Simulation summary

When the band of the Si-O stretch of OH bonded to Si (mixed with the bend of OH bonded to Si; motion of the slab's own bonds; the lower in wavenumber of 2 such; 2 modes per cell) at the reacting site after the step Hf-O-H* + HfCl4 → Hf-O-HfCl3* + HCl (earlier: HfCl4 binds at O-H and loses Cl as HCl, then H2O replaces the grafted group's Cl with OH, releasing HCl (three times)) on SiO₂(101) (α-cristobalite, 4.9 single silanols/nm²) (computational cell 1.6 nm² in area) is calculated with r²SCAN+rVV10 (remark: the product may have lower forms), the mean bond distance of the stretching bonds is 1.626 Å, the Cartesian IFC between the bonded atoms in the bond direction is 26.7 eV/Å² and the share of the assigned vibration in the band is 42 %.